First-principles data

| Crystal | Space group | Theory | Remark | E_form [eV atom⁻¹] |
|---|---|---|---|---|
| TiHg2Ag2S4 | I-42m, tetragonal | PBEsol | - | -0.26 |
| PdAu2Ta | Pmmn, orthorhombic | r²SCAN | - | -0.21 |
| CdZnSr4Ge4O2S12 | P-4, tetragonal | HSE06 | - | -1.37 |
| Sn6GeSi5 | P3m1 | r²SCAN | - | 0.16 |
| PdCoGe2Si2 | R-3m, rhombohedral | PBEsol | - | -0.29 |
| AlVTi5C3 | R3m, rhombohedral | BEEF-vdW | doubtful: it includes the strain energy of another functional's geometry | -0.59 |
| IrPtCu2Al2 | Fmm2 | r²SCAN | - | -0.16 |
| Pt5Si3 | Pbam, orthorhombic | HSE06 | - | -0.68 |